DFT results

Ag3ReO4Te (space group P212121) was studied in r²SCAN, where its theoretical density equals 5.74 g/cm³ and its atomisation energy per atom equals 4.20 eV atom⁻¹. Within r2SCAN+rVV10, Na2Hf8C7O2 (space group R-3m) is found to have a magnetic moment per atom of 0.0 μB per atom. Within HSE, Nb7Mo4ReO32 (space group P1, No. 1) is found to have a calculated Eg^SOC of 1.24 eV. Bi4Nb10WTcO36 (space group P-1, No. 2) was studied in r²SCAN, where its shear modulus equals 74 GPa and its elastic modulus equals 179 GPa. Within r2SCAN+rVV10, NaHg2AlO4 (space group P-421c, No. 114) is found to have a calculated smallest valence-to-conduction band separation at the same k-point of 2.98 eV. BaSc8As4Se6 (space group P21/m, No. 11) was studied in r²SCAN, where its specific surface energy of the easiest face in its most favourable termination equals 0.55 J/m². LuScSeS (space group P63mc, No. 186) (without spin polarization) was studied in r²SCAN, where its formation energy from the elements equals -2.0 eV atom⁻¹. The (311) face of ZnAl2Se4 (space group Fd-3m, No. 227) was studied in r²SCAN, where its surface energy γ equals 0.5 J/m². Within r2SCAN+rVV10, the (100) face of SiSe (space group C2/m, No. 12) is found to have a surface energy γ of 0.1 J/m². Within r²SCAN, KCu2Si2 (space group I4/mmm, No. 139) is found to have a theoretical density of 4.23 g/cm³, an energy above the convex hull of competing phases of 183 meV atom⁻¹, an atomisation energy per atom of 3.52 eV atom⁻¹ and an electronic DOS g(EF) of 0.43 per eV per atom. NaHf5Ge5Sb5 (space group P4/nmm) was studied in r2SCAN+rVV10, where its volume per atom equals 21 Å3/atom. The (011) face of K4Cu2Te2S (space group P-1, No. 2) was studied in r²SCAN, where its surface energy γ equals 0.2 J/m². Within r2SCAN+rVV10, LiSn2O3(OH)3 (space group Pnma, No. 62) is found to have a magnetic moment per atom of 0.0 μB per atom. Within HSE, InGaTe3 (space group Cc) is found to have a formation energy from the elements of -0.4 eV atom⁻¹. Co8(IO3)(SO4)7F (space group Cm, No. 8) was studied in r2SCAN+U, where its magnetic moment per atom equals 0.0 μB per atom. Ba2PdI2 (space group P-3m1, No. 164) was studied in r2SCAN+rVV10, where its volume per atom equals 43 Å3/atom.